Simulation summary

Q: What does DFT-PBE give for ThNi5 (space group P6/mmm)?
A: The net magnetic moment is 0.18 μB per atom.

Q: What does DFT-r2SCAN give for BaPb3ZnF10 (space group I4mm)?
A: The net magnetic moment is 0.00 μB per atom.

Task: estimate the r2SCAN+rVV10 result for BaNi2Ge2 (space group I4/mmm).
Answer: net magnetic moment 0.00 μB per atom

Q: What does r2SCAN+D4 give for half-Heusler ScRhTe?
A: The formation energy is -1.21 eV per atom.

Task: estimate the r2SCAN+rVV10 result for the (001) surface of SrIr2Ge2 (space group I4/mmm).
Answer: surface energy 1.18 J/m²

Task: estimate the r2SCAN result for ZnTe:P (N_P = 10^18.3 cm⁻³, T_growth = 625 °C, anion share = 0.8) (remark: in holes, at the solubility limit).
Answer: log10 of the doping limit per cm³ 19.08

Task: estimate the PET-MAD result for the NdMgSnSb(102) surface (space group P4/nmm).
Answer: adsorption energy of whole NH3 by a learned potential, which relaxed the structures -1.25 eV

Task: estimate the DFT-PBEsol result for Cu6ZnSn (space group P-6m2).
Answer: density 9.17 g/cm³ and states at Fermi level 0.32 per eV per atom

Q: What does RPBE give for the W3B2(010) surface (space group Cmmm)?
A: The adsorption energy of N by RPBE is -0.95 eV, the adsorption energy of O by RPBE is -0.32 eV and the adsorption energy of N less that of O by RPBE is -0.63 eV.

Task: estimate the DFT-r2SCAN result for the TbBe2Si2(112) surface (space group I4/mmm).
Answer: work function 4.13 eV

Task: estimate the DFT-r2SCAN result for Mg3Ni7B2 (space group R-3m).
Answer: formation energy -0.30 eV per atom

Q: What does optB86b-vdW give for La2TeI2 (space group R-3m)?
A: The formation energy is -1.52 eV per atom.